Computed values

| formula | symmetry | system | functional | remark | result |
|---|---|---|---|---|---|
| TiO2 in the rutile structure with Mg on 1 of the Ti sites and 1 O site left vacant in 8 formula units | - | (110) film with in-plane lattice fixed to MoO2, most favorable arrangement found, P1 symmetry, a ≤ b in the ideal rutile frame | DFT-PBEsol | not checked against measurements; for one orientation of the dopants; the cell is polar, so this may be a frozen ferroelectric's response; undoped rutile TiO2 comes out much too soft; includes local shifts around the defects | P_ion (formal charges) 13.4 μC cm⁻² |
| Cu | Fm-3m | B-P pair (interstitial B and P on Cu's site), 108-site supercell, 4.03 Å apart, sharing 1 host neighbour, B beside 6 Cu | RPBE on rescaled r²SCAN geometries | not checked against measurements; the lone B has another site of nearly the same energy | Eb (positive if bound) 0.041 eV |
| tungsten mononitride | Pm-3m, #221 | Co_i diffusion | PBEsol on r²SCAN geometries | not checked against measurements; a lower path may be missing | Em (3D) 5.48 eV; dissolution energy of Co at the rate-limiting saddle point (reference: bulk cobalt) 6.45 eV |
| bare β-Si3N4(10-10) | - | recoil ejection of N from the surface, momentum imparted along the outward normal to the topmost atom, N, held to the surface by 2 N-Si bonds, 1.32 nm² surface cell at 0 K | DFT-r2SCAN | - | mean length of its N-Si bonds to the surface (before the kick) 1.62 Å; Bader charge on the kicked N atom before the kick -2.16 e; mean Bader charge on the bonded Si neighbors before the kick 3.04 e |
| α-quartz silicon dioxide | - | Fe at the Si position, charge -2, spin 2, about C2 symmetry, nucleus: O with 2 Si at 1.60 to 1.61 Å, 3.54 Å from the atom with the most spin, mean of 2 alike | DFT-HSE06 | - | ¹⁷O isotropic hyperfine coupling constant -0.05 MHz; electron–nuclear dipolar coupling constant T for ¹⁷O (A∥ = A_iso + 2T) -0.24 MHz; oxygen-17 quadrupole coupling constant (QCC) -5.72 MHz; asymmetry parameter of the electric-field-gradient (EFG) tensor 0.11; spin density integrated over the atom's Voronoi cell 0.001 electrons |
| gas-phase electron-impact dissociative ionization e + SO2Cl → SOCl⁺ + O + 2e | - | - | B2GP-PLYP-D3(BJ)//ωB97X-D3(BJ) | not checked against measurements | thermodynamic threshold energy at 0 K 13.05 eV |
| NaCl-type Al0.75Sc0.25N with Gd substituting 16.7% of the cations | - | zero stress, one Al28Sc12Gd8N48 special quasirandom structure (SQS) | HSE06 on r²SCAN+rVV10 geometries | this method missed its lab check; 4f levels left out | theoretical E_gap (counting any defect levels) 1.9 eV |
| monoclinic HfO2 (P21/c) with 3.12% of its metal sites occupied by Sn and 3.12% of its O sites empty, the vacancies being uncompensated | - | zero stress, one Hf31SnO62 special quasirandom structure (SQS) | DFT (LDA) | not checked against measurements | theoretical E_gap (counting any defect levels) 1.7 eV |
| gas-phase reaction Zr(NMe2)4 + H2O → Zr(NMe2)3(OH) + HNMe2 | - | - | r²SCAN-D4//PBE0-D3(BJ) | not checked against measurements; the reactants first form a complex; the barrier from the reactants' complex may be much higher | enthalpy of activation, ΔH‡, at T = 298 K for a single step, with separated reactants as the zero of enthalpy -34.9 kJ/mol |
| Si(001)-(2×1) with no spectator adsorbates around the reaction site | - | reaction CH3* → CH2* + H* (decomposition of an adsorbed fragment; the group's H moves to a surface Si atom that is two bonds from its site, and its C atom bonds to a surface Si atom that is bonded to its site) at the two atoms of one dimer (Si-CH3 and Si-H), A = 2.36 nm² per surface cell | r²SCAN+rVV10 | this method missed its lab check on barriers; a bare dimer is flat rather than buckled in some state; a state with two lone dangling bonds may have a lower, spin-polarized form | activation energy Ea 1.99 eV; reverse barrier height Eb,rev 1.66 eV |
| polar orthorhombic Hf0.5Zr0.5O2 with Ce substituting for 3.12% of the cations | - | zero pressure, single Zr16Hf15CeO64 SQS realization, lowest switching path found with all atoms free to move independently, 32 f.u. | r²SCAN+rVV10 | not checked against measurements; its saddle is one of uniform reversal | ferroelectric switching barrier 54.1 meV per formula unit |
| Cu_Sc at the Σ5 (310)[001] STGB in L1₂ Al3Sc | - | Γ = 1/1.06 atoms/nm² | DFT-PBEsol | not checked against measurements | free-surface minus interface segregation energy per solute atom (Rice-Wang, negative = embrittling), with the most stable site on either fracture surface -0.59 eV |
| zinc(II) selenide | F-43m, #216 | γ-line for a rigid shift of 1/2[110] on the (001) plane, cut between adjacent atomic planes with a spacing of 1.42 Å | PBEsol on r²SCAN geometries | not checked against measurements | unstable stacking energy, atoms relaxed only perpendicular to the fault plane 1610 mJ/m² |
| Ti(cyclo[CCHCHCHCH])Cl3 adsorbed on N/Ti-terminated TiN(100) | - | - | optB88-vdW//rev-vdW-DF2 | the same calculation in rev-vdW-DF2 missed its lab check | E_f (vs. Ti(s), CH4(g), HCl(g), H2(g)) -1.95 eV |
| surface-hydroxylated m-HfO2(-111) (2.3 OH_t and 2.3 OH_br per nm²) | - | F atom (bonded to S; one of 5 alike) of intact adsorbed SF6, θ = 0.76 nm⁻² | r²SCAN ΔSCF on r²SCAN+rVV10 geometries | its lab check passed, but had no case like this; less sure, as electrons probably drifted into a level that the hole pulls down | F 1s binding energy (referenced to the vacuum level of the adsorbate-free surface, calibrated to one measured line) 693.97 eV |
| In-Ga-Zn oxide (amorphous, 2:1:2 metal atomic ratio) | - | In atom (bonded to 6 O; 3.91 Å from the defect) at an O vacancy holding one H (charge +1; as H on metal; the missing O was bonded to 3 In and 1 Ga; nearest metals Ga at 1.8 Å, In at 2.4 Å, In at 2.5 Å, In at 2.5 Å and Ga at 3.6 Å) | HSE06 on r²SCAN geometries | such values missed their lab check, which had only other elements; a learned potential made the glass | nuclear quadrupole interaction constant C_Q(¹¹⁵In) -137 MHz |
| bond-breaking step that turns adsorbed CHNH into adsorbed HCN plus hydrogen adatom on Al/Ir-terminated IrAl(110) | - | - | harmonic transition-state theory on RPBE//rev-vdW-DF2 | - | lg(k_fwd/s⁻¹) at 200 °C -0.1; lg(k_fwd/s⁻¹) at 300 °C 2.3; lg(k_fwd/s⁻¹) at 400 °C 4.0; log10 of the site-normalized backward rate constant in s⁻¹ at unit coverages, 300 °C 3.0 |
| free pair of neutral sodium and iron atoms | - | most stable electronic state found, E = 0 for the dissociated atoms | scalar-relativistic ωB97M-V | not checked against measurements | interatomic potential energy U(r) at r = 0.15 Å 9828.8 eV; interatomic potential energy U(r) at r = 0.2 Å 5589.8 eV; interatomic potential energy U(r) at r = 0.25 Å 3512.9 eV; interatomic potential energy U(r) at r = 0.3 Å 2380.6 eV; interatomic potential energy U(r) at r = 0.35 Å 1622.4 eV; interatomic potential energy U(r) at r = 0.4 Å 1115.6 eV |
| gas-phase dissociation Ir(hfac)(CO)2⁺ → Ir(CO)2⁺ + hfac | - | hfac: hexafluoroacetylacetonato | ωB97M-V//ωB97X-D3(BJ) | not checked against measurements; a ground state's spin is unsure | 0 K dissociation energy 4.37 eV |
| one added water molecule (whole or as two hydroxyls) in amorphous InGaZnO4 of low density (4.75 g/cm³) | - | at a site beside a void where it rests at charge 0 as two hydroxyls, with O bonded to Zn at 2.01 Å, In at 2.29 Å, In at 2.30 Å, and O bonded to Ga at 1.91 Å, In at 2.35 Å, Fermi level at the conduction band minimum, against water vapour | DFT-r2SCAN | a learned potential made the glass; not checked against measurements, and a related check on crystals missed; without dispersion; one site in one model | formation energy in charge state 0 -1.48 eV |
| gas-phase reaction cyclo[C(CH2CH3)(SiI3)CHCHCHCH] → cyclo[C(CHCH3)CHCHCHCH] + SiHI3 | - | - | r²SCAN-D4//PBE0-D3(BJ) | the same calculation in ωB97M-V missed its lab check on main-group barriers | Eyring activation enthalpy at 298 K (single step) 265.9 kJ/mol |
| thermal ALD of IrSi on Si-terminated IrSi(011) (axes b < a < c) from Ir(acac)3, then SiH3Cl | - | doses: 10 Pa for 2 s then 100 Pa for 10 s, with 5 s purges, acac: acetylacetonate | a mean-field microkinetic model on optB88-vdW//rev-vdW-DF2 (worse than guessing on published processes) | this model missed its lab check; growth from the precursor alone may be false; the model has no sink for the precursor's carbon, so any that stays limits growth; some by-products' volatility is assumed; unlimited, CVD-like growth from an endless supply of gas, off the film's composition, with solid SiO2 favoured | net Ir growth per cycle at 400 °C 6.4 atoms/nm²; net Si growth per cycle at 400 °C 11 atoms/nm² |
| oxidative addition reaction Ru(dmbd)(CO)2 + HCl → RuH(dmbd)Cl(CO)2 in the gas phase | - | dmbd: 2,3-dimethylbutadiene | ωB97X-D3(BJ) | a species has a lower, rearranged form; the path may end in a higher isomer of the product | Hirshfeld partial charge on Ru in the reaction product 0.30 e |
| antipolar o-ZrO2 (Pbca) with 9.38% Sr cation substitution compensated by 4.69% vacancies on the O sublattice | - | zero stress, one Zr29Sr3O61 special quasirandom structure (SQS) | r²SCAN+rVV10 | not checked against measurements | energy referenced to the polar Pca21 structure -23.3 meV per formula unit |
| In-Ga-Zn oxide (amorphous, 3:1:1 metal atomic ratio) | - | 11 non-hydroxyl O atoms (those within 4 Å of the defect) at interstitial H (charge +1; as a hydroxyl; nearest metals Ga at 2.6 Å, In at 2.6 Å, In at 2.6 Å, In at 3.0 Å and Zn at 3.2 Å) | DFT-r2SCAN | not checked against measurements; a learned potential made the glass; without the cell's charged background, about 0.2 eV higher per unit of positive charge | mean O 1s ΔBE (initial state, same atoms, defective minus defect-free) 0.15 eV |
| Cl at the Cu/TaN coincidence phase boundary, (111) plane of Cu against the Ta-terminated (0001) plane of WC-type TaN | - | most stable site, solute coverage 1 atom per 0.66 nm², 4:3 coincidence cell, 30° rotation, TaN strained -0.6% and -0.6% | DFT-r2SCAN | an idealized interface, with no sites tried inside the TaN | nearest Cu neighbour distance from the Cl solute 2.23 Å; nearest Ta neighbour distance from the Cl solute 2.34 Å; QTAIM charge of the Cl solute -0.79 e; volume of the Voronoi polyhedron around the Cl solute 14.0 Å^3 |
| SiH2Cl2 adsorbed on the bare (0001) facet of Ru | - | coverage 0.99 per nm², reacted: split into SiCl2 (on Ru) and 2 × H (on Ru), 2 Si-H bonds opened | vdW-DF2 | the same calculation in r2SCAN+rVV10 missed its lab check | adsorption energy of the reacted state relative to the gas-phase molecule (negative if exothermic) -1.83 eV |
| amorphous oxide of In and Zn in the atomic ratio 1:5 | - | 10 O atoms (those within 4 Å of the defect) at an O vacancy holding one H (charge -1; as H on metal; the missing O was bonded to 3 In; nearest metals In at 2.1 Å, In at 2.1 Å, In at 2.3 Å, In at 3.5 Å and Zn at 3.5 Å) | DFT-r2SCAN | not checked against measurements; a learned potential made the glass; it may ionize in a larger cell; metals trap two of the electrons, and in HSE06 such forms are almost never as stable as charge +1; without the cell's charged background, about 0.2 eV higher per unit of positive charge | mean O 1s ΔBE (initial state, same atoms, defective minus defect-free) -0.08 eV |
| gas-phase dissociative electron attachment e⁻ + CH2(SiMe3)2 → (CH3)3SiCHSi(CH3)3⁻ + H | - | parent molecule: bis(trimethylsilyl)methane | B2GP-PLYP-D3(BJ)//ωB97X-D3(BJ) | not checked against measurements | thermodynamic threshold energy at 0 K 2.63 eV |
| WOCl4/anatase TiO2(101) adsorption system with a bare substrate | - | coverage 0.86 per nm², reacted: split into WOCl3 (on O and Ti) and Cl (on Ti), 1 W-Cl bond opened | RPBE-D3//r²SCAN+rVV10 | not checked against measurements; other products may be lower | adsorption energy of the reacted state relative to the gas-phase molecule (negative if exothermic) -1.30 eV |
| Co interstitial inside the layer of free-standing monolayer 1T-PtSe2 | - | - | r²SCAN+rVV10 | such values missed their lab check | trap level Et − Ev (0/−) 1.22 eV; trap depth Ec − Et (0/−) 0.35 eV; (0/-1) transition level referenced to vacuum -4.73 eV |
| aqueous cleavage of the Si-H bond of Si(SiH3)3-H (a cluster model of silicon) by HF with H3O⁺ | - | with 3 extra waters treated explicitly, 1 mol L⁻¹ preassembled etchant, direct pathway involving no adduct | ωB97M-V/SMD//B3LYP-D4 | this method missed its lab check; the change with temperature is unreliable | overall free-energy barrier ΔG‡ (80 °C, largest climb from the reactants or any earlier minimum) 123.8 kJ/mol; decadic logarithm of the Eyring–Polanyi rate per bond in s⁻¹ at 80 °C with the pre-formed etchant complex at 1 mol dm⁻³ -5.4 |